Calculated properties

Crystal; Symmetry; Method; Result
KBaBi; P-62m, #189; HSE06; calculated least direct gap 0.78 eV
TiO(SeO4); P212121, #19; HSE06; calculated least direct gap 4.52 eV
NaCuCO3; P21/m; HSE06; calculated least direct gap 3.10 eV
Ba2B3S6Br; P-6, #174; HSE06; "calculated least direct gap 3.56 eV; density 2.76 g/cm³; energy above competing phases 44 meV/atom"
zircon-type YAsO4; -; HSE06; calculated least direct gap 6.11 eV
FeRuP8; C2; HSE06; calculated least direct gap 2.01 eV
CuTaCl6; R-3; HSE06; calculated least direct gap 2.23 eV
RbAu; Pnma, #62; HSE06; calculated least direct gap 0.84 eV
Sr2MgP2; Ibam, #72; HSE06; calculated least direct gap 1.97 eV
BaI2Cl4; I4/mmm, #139; r2SCAN; calculated least direct gap 1.28 eV
K2B12H3I9; R3, #146; HSE06; calculated least direct gap 3.82 eV
LiAlMo2O8; P-3m1, #164; HSE06; calculated least direct gap 5.37 eV
KBi(CO3)2; R-3, #148; r2SCAN; calculated least direct gap 4.28 eV
Sr2HfSnO6; R-3, #148; r2SCAN; calculated least direct gap 5.08 eV
Cs2PtSb2; Cmcm; HSE06; calculated least direct gap 1.43 eV
B2S3; P63/m, #176; HSE06; calculated least direct gap 3.02 eV
LiNbF6; R-3, #148; HSE06; calculated least direct gap 7.66 eV
AgBi2Se3Cl; P21/m; r²SCAN+rVV10; calculated least direct gap 1.28 eV
Na3AgCl4; Pm-3m, #221; r2SCAN; calculated least direct gap 4.30 eV
langasite-type Ba3Ga3NbSi2O14; -; PBEsol; calculated least direct gap 3.66 eV
BiInTe3; R-3m; HSE06; calculated least direct gap 0.94 eV
LiVMo3O12; Pm, #6; HSE06; calculated least direct gap 3.87 eV
PbBiVO5; C2/m, #12; HSE06; calculated least direct gap 3.92 eV
Rb2O2; P-62m; HSE06; calculated least direct gap 3.83 eV